Simulation summary

Crystal, Method, Remark, Migration barrier of the Mo vacancy (along [1-10]) [eV], Migration barrier of the Mo vacancy (along [11-3]) [eV], Migration barrier of the Mo self-interstitial (along [1-10]) [eV], Migration barrier of the Mo self-interstitial (along [11-3]) [eV]
Mo self-diffusion along the Σ11 (332)[1-10] symmetric tilt grain boundary in bcc Mo, RPBE, the same calculation in r2SCAN missed its lab check, 1.19, 0.82, 0.68, 0.48